Calculated properties

Hf4SeS in P-6m2
functional: HSE03
near-Fermi-level density of states (DOS, window half-width ≈ 0.2 eV): 0.369 states/eV per atom